Calculated properties

Crystal & Space group & Theory & Volume [Å³/atom] \\
\hline
VTa & P-3m1 & rSCAN & 16.2 \\
barium aluminum tantalate (Ba2AlTaO6) & Fm-3m & LAK & 13.0 \\